Calculated properties

We ran DFT-PBEsol on BaTiO3 (perovskite, 8 f.u. cell, 4 Ca in place of Ba, 4 Zr in place of Ti) (single quasirandom atomic arrangement, relaxed to σij = 0) (remark: not checked against measurements; the perovskite cell's tilts and polarity may come from its cation order) and found that its energy relative to 0.5 perovskite BaTiO3 + 0.5 perovskite CaZrO3 is 176.2 meV per formula unit.